* V₂AlO₄ [I4₁md]: r²SCAN+U crystallographic density D_x 4.54 g/cm^3, energy relative to competing phases -49 meV/atom
* Fe₂Mo₃C (211) surface [P4₁32]: DFT (r2SCAN) surface energy γ 2.70 J m-2
* RhFe₃O₆ [Cm]: r²SCAN+U largest local moment 3.92 Bohr magnetons, μ_0M_s 0.00 T, magnetic energy difference ΔE = E_other − E_FM (lowest-energy other order) -198 meV per magnetic atom
* Ca4HfAs4 [C2/m]: DFT (r2SCAN) enthalpy of formation -1.28 eV/atom
* CoSi (cobalt monosilicide) [P2₁/c]: DFT (r2SCAN) enthalpy of formation -0.45 eV/atom [experiment: CoSi (FeSi type, P213): formation enthalpy -24 kcal/mol]
* CaBiPO₄Cl₂ [P1̄]: r²SCAN+rVV10 magnetization M 0.00 μB per atom
* rutile niobium dioxide (210) surface: DFT (r2SCAN) surface energy γ 1.21 J m-2
* Nb2SiO5 [C2/c]: DFT (r2SCAN) computed minimum direct energy gap 0.31 eV
* BiAuCs₂ (310) surface [Cmcm]: DFT (r2SCAN) surface energy γ 0.20 J m-2
* Mn₃ScP₃ [P3̄1m]: r²SCAN+rVV10 crystallographic density D_x 3.97 g/cm^3, energy relative to competing phases 102 meV/atom, atomization energy per atom 4.41 eV/atom
* Pt₈ReO₃₂PS₆ [P4̄]: DFT (r2SCAN) shear elastic modulus 15 GPa, tensile modulus 38 GPa
* MoMg₃N₄ (101) surface [C2]: DFT (r2SCAN) E_vac − E_VBM 3.53 eV